| Compound | Case | Method | Remark | Result |
|---|---|---|---|---|
| amorphous In-Zn mixed oxide with a molar In-to-Zn ratio of 1:1 | O atom (bonded to 3 In and 1 Zn; to 2 In and 1 Zn without the defect; 2.98 Å from the defect) at interstitial H (charge -1; as a hydroxyl; nearest metals In at 2.7 Å, In at 2.7 Å, In at 2.9 Å, In at 3.1 Å and Zn at 3.1 Å) | r²SCAN | such values missed their lab check; a learned potential made the glass; it may ionize in a larger cell; metals trap two of the electrons, and in HSE06 such forms are almost never as stable as charge +1; includes a lasting rearrangement of the glass | C_Q (e²qQ/h) of ¹⁷O 3.73 MHz; EFG tensor asymmetry 0.31 |
| amorphous In-Ga-Zn oxide (In:Ga:Zn = 1:1:4) | O atom (bonded to 1 Ga and 2 Zn; 3.13 Å from the defect) at interstitial H (charge -1; as H on metal; nearest metals Zn at 1.7 Å, Zn at 1.8 Å, Zn at 2.4 Å, Zn at 2.6 Å and Zn at 2.6 Å) | r²SCAN | such values missed their lab check; a learned potential made the glass; usually not the lowest form at this charge | C_Q (e²qQ/h) of ¹⁷O 4.75 MHz; EFG tensor asymmetry 0.31 |
| amorphous In-Ga mixed oxide with a molar In-to-Ga ratio of 3:1 | O atom (bonded to 2 In and 1 Ga; 3.25 Å from the defect) at an O vacancy (charge 0; the missing O was bonded to 1 In and 2 Ga; nearest metals Ga at 1.6 Å, Ga at 1.9 Å, In at 2.0 Å, Ga at 3.2 Å and In at 3.2 Å) | HSE06 on r2SCAN geometries | such values missed their lab check; a learned potential made the glass | C_Q (e²qQ/h) of ¹⁷O 4.52 MHz |
| amorphous In-Ga-Zn oxide (In:Ga:Zn = 1:3:2) | O atom (of a hydroxyl; neighbours Ga at 1.96 Å (which has 5 O), Zn at 2.21 Å (5 O); H at 0.966 Å; 0.97 Å from the defect) at interstitial H (charge -1; as a hydroxyl; nearest metals Ga at 2.4 Å, Zn at 2.6 Å, In at 2.9 Å, Zn at 3.0 Å and Zn at 3.0 Å) | HSE06 on r2SCAN geometries | such values missed their lab check; a learned potential made the glass; metals trap two of the electrons, and in HSE06 such forms are almost never as stable as charge +1; includes a lasting rearrangement of the glass; the sign means little, as η is near 1 | C_Q (e²qQ/h) of ¹⁷O 7.19 MHz; EFG tensor asymmetry 0.99 |
| a-InGaZnO₄ | O atom (bonded to 3 In at 2.05 to 2.19 Å), undefected host, quenched structure no. 4 | LAK on r2SCAN geometries | such values missed their lab check; a learned potential made the glass | C_Q (e²qQ/h) of ¹⁷O 4.57 MHz |
| amorphous In-Ga-Zn-O (In:Ga:Zn = 5:1:6) | O atom (bonded to 3 In and 1 Zn; 2.66 Å from the defect) at an O vacancy (charge +2; the missing O was bonded to 1 In and 3 Zn; nearest metals Zn at 2.0 Å, In at 2.3 Å, Zn at 2.4 Å, Zn at 2.5 Å and In at 3.6 Å) | r²SCAN | such values missed their lab check; a learned potential made the glass | C_Q (e²qQ/h) of ¹⁷O 1.70 MHz; EFG tensor asymmetry 0.38 |
| amorphous Ga-Zn mixed oxide with a molar Ga-to-Zn ratio of 1:2 | O atom (bonded to 3 Zn; 2.87 Å from the defect) at interstitial H (charge +1; as a hydroxyl; nearest metals Ga at 2.4 Å, Zn at 2.4 Å, Zn at 2.4 Å, Zn at 2.7 Å and Zn at 2.9 Å) | HSE06 on r2SCAN geometries | such values missed their lab check; a learned potential made the glass; includes a lasting rearrangement of the glass | C_Q (e²qQ/h) of ¹⁷O 5.10 MHz |
| amorphous In-Ga-Zn oxide (In:Ga:Zn = 2:1:1) | O atom (bonded to 1 In, 1 Ga and 1 Zn; 3.26 Å from the defect) at interstitial H (charge +1; as a hydroxyl; nearest metals Ga at 2.5 Å, In at 2.7 Å, In at 3.0 Å, In at 3.3 Å and Zn at 3.5 Å) | LAK on r2SCAN geometries | such values missed their lab check; a learned potential made the glass | C_Q (e²qQ/h) of ¹⁷O 4.33 MHz |
| amorphous In-Ga-Zn-O (In:Ga:Zn = 4:2:3) | O atom (neighbours Zn at 2.02 Å (which has 4 O), Zn at 2.04 Å (5 O), In at 2.09 Å (5 O), In at 2.25 Å (6 O); 3.93 Å from the defect) at interstitial H (charge -1; as H on metal; nearest metals In at 1.8 Å, Ga at 2.3 Å, Ga at 2.7 Å, Zn at 2.8 Å and Zn at 3.0 Å) | HSE06 on r2SCAN geometries | such values missed their lab check; a learned potential made the glass; usually not the lowest form at this charge | C_Q (e²qQ/h) of ¹⁷O -3.47 MHz; EFG tensor asymmetry 0.38 |
| amorphous Ga-Zn mixed oxide with a molar Ga-to-Zn ratio of 5:1 | O atom (bonded to 2 Ga at 1.80 to 1.82 Å), undefected host, quenched structure no. 2 | r²SCAN | such values missed their lab check; a learned potential made the glass | C_Q (e²qQ/h) of ¹⁷O 4.92 MHz; EFG tensor asymmetry 0.65 |
| amorphous In-Ga-Zn-O (In:Ga:Zn = 1:4:1) | O atom (bonded to 3 Ga; 3.62 Å from the defect) at interstitial H (charge +1; as a hydroxyl; nearest metals In at 2.4 Å, Ga at 2.5 Å, Ga at 2.6 Å, Ga at 2.8 Å and Ga at 3.0 Å) | HSE06 on r2SCAN geometries | such values missed their lab check; a learned potential made the glass | C_Q (e²qQ/h) of ¹⁷O 5.60 MHz |
| amorphous In-Ga-Zn oxide (In:Ga:Zn = 1:2:1) | O atom (bonded to 2 In, 1 Ga and 1 Zn; 2.91 Å from the defect) at an O vacancy holding two H (charge +2; as one H on metal and a hydroxyl; the missing O was bonded to 1 Ga and 3 Zn; nearest metals Zn at 1.8 Å, Zn at 1.9 Å, Zn at 2.1 Å, Ga at 2.4 Å and In at 3.4 Å) | LAK on r2SCAN geometries | such values missed their lab check; a learned potential made the glass | C_Q (e²qQ/h) of ¹⁷O 2.44 MHz |
| amorphous In-Ga-Zn-O (In:Ga:Zn = 3:1:1) | O atom (bonded to 2 In and 2 Zn; 3.33 Å from the defect) at interstitial H (charge -1; as a hydroxyl; nearest metals In at 2.7 Å, In at 2.8 Å, In at 2.9 Å, In at 3.0 Å and Zn at 3.1 Å) | r²SCAN | such values missed their lab check; a learned potential made the glass; metals trap two of the electrons, and in HSE06 such forms are almost never as stable as charge +1; includes a lasting rearrangement of the glass | C_Q (e²qQ/h) of ¹⁷O 2.22 MHz; EFG tensor asymmetry 0.52 |
| amorphous In-Ga-Zn-O (In:Ga:Zn = 10:1:1) | O atom (bonded to 3 In; 3.10 Å from the defect) at interstitial H (charge +1; as a hydroxyl; nearest metals In at 2.5 Å, In at 2.6 Å, Zn at 2.8 Å, In at 3.1 Å and Ga at 3.3 Å) | HSE06 on r2SCAN geometries | such values missed their lab check; a learned potential made the glass | C_Q (e²qQ/h) of ¹⁷O 2.53 MHz |
| amorphous Ga-Zn mixed oxide with a molar Ga-to-Zn ratio of 1:1 | O atom (bonded to 4 Zn; 3.08 Å from the defect) at interstitial H (charge +1; as a hydroxyl; nearest metals Ga at 2.2 Å, Zn at 2.4 Å, Zn at 2.5 Å, Zn at 2.6 Å and Ga at 2.7 Å) | HSE06 on r2SCAN geometries | such values missed their lab check; a learned potential made the glass | C_Q (e²qQ/h) of ¹⁷O 3.54 MHz |
| amorphous In-Ga-Zn oxide (In:Ga:Zn = 3:1:2) | O atom (bonded to 2 In and 2 Zn; to 2 In and 1 Zn without the defect; 3.58 Å from the defect) at interstitial H (charge -1; as a hydroxyl; nearest metals In at 2.4 Å, In at 2.5 Å, Ga at 2.6 Å, Zn at 2.7 Å and Zn at 2.8 Å) | LAK on r2SCAN geometries | such values missed their lab check; a learned potential made the glass; metals trap two of the electrons, and in HSE06 such forms are almost never as stable as charge +1; the sign means little, as η is near 1 | C_Q (e²qQ/h) of ¹⁷O 3.58 MHz |